DFT results

1. Sc3Pt2Sn3 (P-62m), (10-10) surface, 19.3 Å film: SOGGA computed energy band gap 0.00 eV
2. ScGeSe (P4/nmm): MACE-MPA-0 (machine-learned potential) Voigt–Reuss–Hill shear modulus 47.67 GPa, E_VRH 115.1 GPa, C11 162.0 GPa, C12 45.91 GPa, C13 31.97 GPa, C33 82.15 GPa
3. Fe11Si5 (Pm-3m): DFT-PBEsol unit-cell parameter a 5.502 Å
4. MoW3Ge4Si4 (P4mm), Va(Ge)[0] (next to 1 Ge, 4 Si and 5 W), 48-atom cell, μ_i = μ_i(pure element): PET-OMat-S (machine-learned potential) ΔE_f 1.69 eV
5. ordered Ga0.75Al0.25As (Fmm2): DFT-HSE06 atomic volume 22.9 Å3/atom
6. Sr2MgSb2 (Cmc21), (100) surface, 9.5 Å film: revTPSS (remark: doubtful: it includes the strain energy of another functional's geometry) surface energy σ 0.77 J/m^2
7. InScGe2O7 (C2), Ca(Sc), 1 in every 4 substituted: DFT-HSE06 computed widest gap in the density of states around E_F 3.760 eV, computed energy of the lowest unoccupied state relative to the highest occupied state 0.328 eV, net spin magnetisation per cell 1 μB, maximum site-projected spin moment 0.282 μB
8. (11-20) MoScC2 surface (P63/mmc), 7.8 Å thick film: DFT-PBEsol surface energy σ 2.87 J/m^2
9. (10-10) Ga5IrZr3 surface (P-62m), 17.2 Å thick film: DFT-r2SCAN mean nearest-neighbour distance 2.618 Å, separation of the film's two opposite outermost atomic planes 15.96 Å, shortest nearest-neighbor distance 2.532 Å
10. (11-20) Nb4C2SiGe surface (P-6m2), 8.0 Å thick film: DFT-HSE06 (remark: doubtful: it includes the strain energy of another functional's geometry) surface energy σ 2.59 J/m^2
11. Ba6SSe3Te2 (C2/m), neutral Ba vacancy (next to 2 S, 3 Se and 1 Te), 36-atom cell, from the pure elements: MACE-MPA-0 (machine-learned potential) ΔE_f 4.11 eV
12. SnCo3Ta2, slab cut parallel to the (10-10) plane, ≈13-Å-thick layer, indices in the ordered crystal's lattice basis: DFT (LDA) computed energy band gap 0.00 eV